Simulation summary

Formula; Symmetry; Method; Remark; Excess enthalpy over a mechanical mixture of R-3 CuVO3 and R-3 AuVO3 [meV atom⁻¹]
AuCuO6V2; R3, #146; BLYP; doubtful: the cell and its end members may not have kept one structure; 26.70